Computed values

According to r2SCAN, tetragonal Ga4Rh3NiY2 (space group #115) has a permittivity at 633 nm (ε1) of -4.9 and a permittivity at 633 nm (ε2) of 15.